DFT results

1. GaAlP2 (R3m): DFT-PBEsol lattice constant a 3.839 Å, c lattice constant 19.32 Å
2. HfCoNiSi2 (I-4m2), As substituting for Si, 1 in 10: DFT-PBEsol lattice constant a 3.699 Å, c lattice constant 9.658 Å, average distance from the impurity site to the 5 nearest atoms 2.301 Å, change in average atomic volume 0.745 %
3. CdSnSb2 (I-42d), Al substituting for Cd, under +0.75% of biaxial strain in the (001) plane, 1 in 8: DFT-PBEsol lattice constant a 6.545 Å, c lattice constant 12.77 Å, average distance from the impurity site to the 4 nearest atoms 2.715 Å, change in average atomic volume 0.011 %
4. CdNa2SiO4 (C222_1), point defect In_Si, 1 in 4: DFT-r2SCAN lattice constant a 7.839 Å, b-axis lattice constant 8.134 Å, c lattice constant 7.300 Å, average distance from the impurity site to the 4 nearest atoms 2.036 Å, change in average atomic volume 2.914 %
5. NbScS2Se2 (P3m1): PBE+D3(BJ) lattice constant a 3.423 Å, c lattice constant 12.01 Å
6. ordered Hf0.8Ti0.2N (R-3m), point defect C_N (site 3 of 3), 20% C: DFT-PBE lattice constant a 3.194 Å, c lattice constant 38.88 Å, average distance from the impurity site to the 6 nearest atoms 2.219 Å, change in average atomic volume 1.463 %
7. ZnPbS2 (P6_3mc), point defect Ga_Pb, 1 in 8: rev-vdW-DF2 lattice constant a 3.872 Å, c lattice constant 14.82 Å, average distance from the impurity site to the 3 nearest atoms 2.282 Å, change in average atomic volume -0.198 %
8. MnLiAs (P4/nmm), point defect Sn_As, 25% Sn: DFT-PBEsol (remark: not the ground state) lattice constant a 3.962 Å, c lattice constant 6.244 Å, average distance from the impurity site to the 8 nearest atoms 2.662 Å, change in average atomic volume 9.194 %